{"formula": "tetragonal Pt₄Cu₂ZnAl", "sg": "P4/mmm", "xc": "DFT-r2SCAN", "elastic shear modulus [GPa]": 71, "Young's modulus of elasticity [GPa]": 192}
{"formula": "rhombohedral HfNb₂C₂", "sg": "R-3m", "xc": "DFT-r2SCAN", "formation enthalpy [eV per atom]": -0.78}
{"formula": "tetragonal Rh₂TiSn", "sg": "P4/mmm", "xc": "DFT-r2SCAN", "elastic shear modulus [GPa]": 60, "Young's modulus of elasticity [GPa]": 164}
{"formula": "orthorhombic Ge₂Ta₂O₇(150)", "sg": "Cmc2₁", "xc": "r2SCAN+rVV10", "γ_surf [J m⁻²]": 0.84}
{"formula": "hexagonal Ti₃TaAl₂", "sg": "P-6m2", "xc": "DFT-r2SCAN", "volume per atom [Å³ per atom]": 16.6}
{"formula": "trigonal KSc₈Se₆S₆", "sg": "P-3m1", "xc": "DFT-r2SCAN", "formation enthalpy [eV per atom]": -2.02}
{"formula": "YCl2", "sg": "P63/mmc", "xc": "r2SCAN+D4", "net magnetization [μB per atom]": 0.00}
{"formula": "orthorhombic Mg₂OSe", "sg": "Pmmn", "xc": "DFT-r2SCAN", "formation enthalpy [eV per atom]": -2.15}
{"formula": "orthorhombic K₃CuSnSi₃", "sg": "Pmn2₁", "xc": "DFT-r2SCAN", "crystallographic density D_x [g cm⁻³]": 2.62, "decomposition energy (negative if stable) [meV/atom]": 41, "cohesive energy per atom [eV per atom]": 3.10}
{"formula": "triclinic CaSi₂B₂O₈", "sg": "P-1", "xc": "DFT-r2SCAN", "net magnetization [μB per atom]": 0.00}
{"formula": "orthorhombic PrPaO₄", "sg": "Pbcm", "xc": "DFT-r2SCAN", "formation enthalpy [eV per atom]": -3.76}
{"formula": "tetragonal lithium gallium oxide (LiGaO₂)", "sg": "I4₁/amd", "case": "(100) face", "xc": "r2SCAN+rVV10", "ionisation energy [eV]": 6.06}